DFT results

According to r²SCAN, the Frank partial bounding an extrinsic stacking fault in silicon (Fd-3m) (Burgers vector 1/3⟨111⟩, line along ⟨110⟩, fault plane (111), core structure: 5/7 ring, with every atom fourfold, dipole array with cores 19 Å apart) (remark: not checked against measurements) has a length of the most compressed or shortest Si-Si bond at the core of 2.26 Å and a maximum Si–Si bond length at the dislocation core of 2.54 Å.